DFT results

| formula | symmetry | case | theory | remark | formation energy [eV per atom] | experiment |
|---|---|---|---|---|---|---|
| PdCu₂Zn₂ | R3̄m, #166 | - | RPA@r²SCAN | - | -0.28 | - |
| RuGe₂ | I4/mcm, #140 | - | PET-MAD-S 1.6 (machine-learned potential) | - | -0.09 | - |
| Sc₂InS | R3m, #160 | - | RPA@r²SCAN | - | -1.25 | - |
| NiRu7 | Fm-3m | - | SevenNet-0 (machine-learned potential) | - | 0.10 | - |
| PbMgAsO₄F | C2/c, #15 | - | HSE06 hybrid DFT | - | -2.03 | - |
| Ni3Cd | I4/mmm | - | SCAN | doubtful: it includes the strain energy of another functional's geometry | 0.17 | - |
| BaSeBr | Immm | - | DFT-LDA | doubtful: it includes the strain energy of another functional's geometry | -1.93 | - |
| NaLuRhSb | P4̄3m, #215 | - | PET-MAD-S 1.6 (machine-learned potential) | - | -0.53 | - |
| NbSnSSe₃ | Cm, #8 | - | HSE06 hybrid DFT | doubtful: it includes the strain energy of another functional's geometry | -0.62 | - |
| Ga₇P₂N₄Sb | R3m, #160 | - | GGA-PBEsol | - | -0.18 | - |
| TiN | I4/mmm | - | RPA@PBEsol | doubtful: it includes the strain energy of another functional's geometry | -1.74 | TiN (face-centred cubic, Fm-3m): formation enthalpy -1.75 eV/atom |
| C10H10Br6IN2P | C2/m | - | r²SCAN+D4 | - | -0.17 | - |
| Nb₂CSe₂ | R3̄m, #166 | relaxed from C2/m | rVV10 | - | -0.76 | - |
| PdAgZnAl | P-43m | - | GGA-PBEsol | - | -0.42 | - |
| HfSi₃C₄ | P4̄3m, #215 | Imm2-ordered, unlike-pair fraction 50% | RPA@r²SCAN | - | -0.11 | - |
| LiPtPd₂ | P4/mmm, #123 | - | HSE06 hybrid DFT | - | -0.37 | - |
| Co₅Ni₃Pt₂ | Amm2, #38 | - | GGA-PBEsol | - | -0.01 | - |
| MgB₂GeO₆ | R3̄, #148 | - | r2SCAN meta-GGA | - | -2.52 | - |
| MnCu₁₄Ge | P4/mmm, #123 | - | r2SCAN meta-GGA | - | 0.01 | - |
| Cs2NaRuC6N6 | Fm-3m | - | GGA-PBEsol | - | -0.08 | - |
| GeSe₂ | Pa3̄, #205 | - | r²SCAN+rVV10 | - | -0.05 | GeSe2 (phase not stated): formation enthalpy -93.2 kJ/mol (single crystal, 298.15 K, mean of two discrepant calorimetric methods, uncertainty 12 kJ/mol, fluorine combustion) |
| PtCoNi | P3m1, #156 | - | r²SCAN+rVV10 | doubtful: it includes the strain energy of another functional's geometry | 0.04 | - |
| Ti₂NbCrC₃ | Cm, #8 | - | TM | doubtful: it includes the strain energy of another functional's geometry | -0.65 | - |
| PdNi₅ | C2/m, #12 | ferromagnetic configuration | SOGGA | doubtful: it includes the strain energy of another functional's geometry | 0.04 | - |
| Sr₂CoPd₃Al₄ | P4̄m2, #115 | - | r2SCAN meta-GGA | doubtful | -0.61 | - |
| In₂Al₂SbAs₃ | P3m1, #156 | - | HSE06 hybrid DFT | doubtful: it includes the strain energy of another functional's geometry | -0.38 | - |
| RbInTe | Cmcm, #63 | - | GGA-PBEsol | - | -0.64 | - |
| Ru₃RhCo₃ | R3m, #160 | - | MACE-MPA-0 (machine-learned potential) | - | 0.17 | - |
| Sc₂GeN | P6₃/mmc, #194 | - | OFR2 | - | -1.45 | - |
| Ruddlesden–Popper K₃Cd₂F₇ | - | - | PET-MAD-S 1.6 (machine-learned potential) | - | -2.75 | - |
| C₁₂Cl₈AuN₅O₃ | C2, #5 | - | r²SCAN+D3(BJ) | doubtful: it includes the strain energy of another functional's geometry | 0.00 | - |
| Nb₃TiN₃ | Immm, #71 | - | RPA@r²SCAN | - | -1.16 | - |